[r²SCAN] InGaZnO₄ in the amorphous state, In atom (bonded to 5 O; to 6 O without the defect; 2.73 Å from the defect) at an O vacancy holding two H (charge +2; as one H on metal and a hydroxyl; the missing O was bonded to 2 In and 1 Zn; nearest metals In at 2.0 Å, In at 2.3 Å, Zn at 2.7 Å, Ga at 3.4 Å and Ga at 3.6 Å) (remark: not checked against measurements; a learned potential made the glass; the structure isn't a minimum in HSE06; without the cell's charged background, about 0.2 eV higher per unit of positive charge; with the core hole its sign may differ): initial-state indium 1s core-electron binding energy minus its mean value in the film without defects = -0.21 eV, In 1s binding energy shift in the initial-state approximation, relative to the same atom without the defect = -0.14 eV